We ran PW91 on the (001) surface of B19 TiPt [Pmma] (14.5 Å film) (remark: doubtful: it includes the strain energy of another functional's geometry) and found that its surface energy σ is 1.7 J/m^2.
We ran GGA-PBE on a (0 1 0)-oriented surface of NbW [Cmmm] (film 4.6 angstroms in thickness) and found that its surface energy σ is 2.6 J/m^2.
When the (100) surface of Ru4Cu3Al3 [C2/m] (21.8 Å film) is calculated with GGA-PBEsol, the surface energy σ is 1.5 J/m^2.
We ran GGA-PBE on a (1 0 0)-oriented surface of NaScZn<sub>4</sub>N<sub>4</sub> [P2/m] (film 17.3 angstroms in thickness) (remark: doubtful: it includes the strain energy of another functional's geometry) and found that its surface energy σ is 0.8 J/m^2.
We ran GGA-PBEsol on the (010) surface of Sc2TiSiO7 [Cm] (13.0 Å film) and found that its surface energy σ is 1.3 J/m^2.
We ran vdW-DF2 on a (1 0 0)-oriented surface of Co<sub>2</sub>ZrSi<sub>2</sub> [I4/mmm] (film 3.7 angstroms in thickness) (remark: doubtful: it includes the strain energy of another functional's geometry) and found that its surface energy σ is 2.0 J/m^2.
We ran LDA on a (11-20)-oriented surface of MgZn<sub>4</sub>S<sub>5</sub> [R3m] (film 7.8 angstroms in thickness) (remark: doubtful: it includes the strain energy of another functional's geometry) and found that its surface energy σ is 0.7 J/m^2.
When a (1 0 0)-oriented surface of In<sub>3</sub>GaTe<sub>4</sub> [I-42m] (film 8.3 angstroms in thickness) is calculated with GGA-PBEsol, the surface energy σ is 0.2 J/m^2.
When a (1 0 0)-oriented surface of WMoSi<sub>4</sub> [Cmmm] (film 11.4 angstroms in thickness) is calculated with GGA-PBE, the surface energy σ is 2.2 J/m^2.
When a (1 1 0)-oriented surface of pyrite-type PdSe<sub>2</sub> (film 8.8 angstroms in thickness) is calculated with LDA (remark: doubtful: it includes the strain energy of another functional's geometry), the surface energy σ is 0.8 J/m^2.
We ran PET-MAD-S 1.6 (machine-learned potential) on the (111) surface of L12 AgPt3 [Pm-3m] (9.1 Å film) and found that its surface energy σ is 1.4 J/m^2.
We ran r²SCAN on a (11-20)-oriented surface of 2H-ScCuO<sub>2</sub> (film 6.4 angstroms in thickness) and found that its surface energy σ is 1.1 J/m^2.
We ran TPSS on a (1 1 0)-oriented surface of HfZrO<sub>4</sub> [I4<sub>1</sub>/a] (film 7.1 angstroms in thickness) (remark: doubtful: it includes the strain energy of another functional's geometry) and found that its surface energy σ is 1.1 J/m^2.
We ran PET-OMAD-S+D3(BJ) (machine-learned potential) on the (001) surface of WMo2Si6 [C222] (6.6 Å film) and found that its surface energy σ is 2.8 J/m^2.
We ran LDA on a (1 0 0)-oriented surface of SnPb<sub>2</sub>Ge<sub>3</sub> [I-4m2] (film 6.7 angstroms in thickness) (remark: doubtful: it includes the strain energy of another functional's geometry) and found that its surface energy σ is 0.7 J/m^2.
When the (11-20) surface of TlGaPAs [P3m1] (8.2 Å film) is calculated with GGA-PBE (remark: doubtful: it includes the strain energy of another functional's geometry), the surface energy σ is 0.2 J/m^2.
We ran SevenNet-l3i5+D3(BJ) (machine-learned potential) on a (0 0 1)-oriented surface of α-cristobalite SiO<sub>2</sub> (film 8.9 angstroms in thickness) and found that its surface energy σ is 2.1 J/m^2. As measured, SiO2 (amorphous) has a mean surface energy of 0.26 J/m² (296 K, total surface energy, anhydrous, heat of solution).
When a (11-20)-oriented surface of wurtzite CdSe [P6<sub>3</sub>mc] (film 10.8 angstroms in thickness) is calculated with PET-OMAD-S (machine-learned potential), the surface energy σ is 0.3 J/m^2.
When a (10-10)-oriented surface of 211 MAX phase Zr<sub>2</sub>CAl (film 14.2 angstroms in thickness) is calculated with GGA-PBE (remark: doubtful: it includes the strain energy of another functional's geometry), the surface energy σ is 2.2 J/m^2.
We ran r²SCAN on a (0 0 1)-oriented surface of MnP-type IrSi (film 12.5 angstroms in thickness) (remark: doubtful: it includes the strain energy of another functional's geometry) and found that its surface energy σ is 2.4 J/m^2.
When a (1 0 1)-oriented surface of theta-Al<sub>2</sub>Cu (film 7.5 angstroms in thickness) is calculated with GGA-PBEsol, the surface energy σ is 1.3 J/m^2.
We ran GGA-PBE on a (11-20)-oriented surface of HfTiTaN<sub>3</sub> [P3m1] (film 7.7 angstroms in thickness) (remark: doubtful: it includes the strain energy of another functional's geometry) and found that its surface energy σ is 2.6 J/m^2.
When a (1 0 0)-oriented surface of InAlO<sub>3</sub> [C2/m] (film 19.2 angstroms in thickness) is calculated with LDA (remark: doubtful: it includes the strain energy of another functional's geometry), the surface energy σ is 0.7 J/m^2.
We ran GGA-PBEsol on a (1 1 0)-oriented surface of rock salt ZrN [Fm-3m] (film 9.6 angstroms in thickness) and found that its surface energy σ is 2.8 J/m^2.
When a (1 0 0)-oriented surface of FeCo<sub>2</sub>Ni<sub>3</sub> [C2/m] (film 8.0 angstroms in thickness) is calculated with PET-OMat-S (machine-learned potential), the surface energy σ is 2.0 J/m^2.
We ran PET-OMat-S (machine-learned potential) on a (0001)-oriented surface of ilmenite TiFeO<sub>3</sub> [R-3] (film 9.2 angstroms in thickness) and found that its surface energy σ is 0.6 J/m^2.
When a (0 1 0)-oriented surface of GaAl<sub>3</sub>As<sub>4</sub> [Cm] (film 4.0 angstroms in thickness) is calculated with LDA, the surface energy σ is 0.7 J/m^2.
We ran r²SCAN on a (1 1 1)-oriented surface of IrSn<sub>2</sub> [Fm-3m] (film 11.0 angstroms in thickness) (remark: doubtful: it includes the strain energy of another functional's geometry) and found that its surface energy σ is 0.8 J/m^2.
When the (100) surface of GaAl4Sb5 [Imm2] (8.7 Å film) is calculated with rev-vdW-DF2 (remark: doubtful: it includes the strain energy of another functional's geometry), the surface energy σ is 0.6 J/m^2.
We ran GGA-PBEsol on a (10-10)-oriented surface of MgZnSe<sub>2</sub> [P6<sub>3</sub>mc] (film 3.5 angstroms in thickness) and found that its surface energy σ is 0.4 J/m^2.
When a (0 1 0)-oriented surface of TaVO<sub>4</sub> [Cmmm] (film 13.5 angstroms in thickness) is calculated with PET-OMat-S (machine-learned potential), the surface energy σ is 0.5 J/m^2.
We ran GGA-PBEsol on a (0 1 0)-oriented surface of Al<sub>3</sub>NPSb [Cm] (film 7.3 angstroms in thickness) and found that its surface energy σ is 0.6 J/m^2.